BaScInTe₄ (I4̄) / r2SCAN / high-frequency dielectric constant ε_∞ (r2SCAN): 7.27
NaBe₂Ni₇ScAl₁₂O₃₆ (P6̄) / r2SCAN / calculated density: 4.25 g/cm^3 / E_hull (compound itself excluded from the hull): 71 meV per atom / E_coh: 5.60 eV/atom
ScNbN2 (R3m) / r2SCAN / calculated density: 6.28 g/cm^3 / E_coh: 6.77 eV/atom
Ba₄Mo₂TcO₁₂ (P6₃mc) / r2SCAN+U / shear modulus μ: 55 GPa / E: 140 GPa
TiSe₃ (P2₁/m) / r2SCAN+rVV10 / E_f: -1.0 eV/atom
FeB-type MnB (Pnma), (102) surface / r2SCAN / surface energy γ: 2.9 J/m2
ScAlCO (P63mc), (10-10) surface / r2SCAN / surface energy γ: 1.6 J/m2
LaHf₄Mo₂ (Pm) / r2SCAN / magnetization M: 0.0 μ_B/atom
Fe4CoB3 (I4/mcm) / r2SCAN / E_f: -0.2 eV/atom
K₂Hg₂O₂(O₂) (Cmmm) / derived from DFT (r2SCAN) / energy gap E_g of the r²SCAN calculation used as input to G₀W₀: 0.43 eV
AgBi₂Te₄ (P3m1) / r2SCAN+rVV10 / calculated electronic band gap: 0.0 eV
La₃ZrN₄ (C2/c) / r2SCAN / E_f: -1.6 eV/atom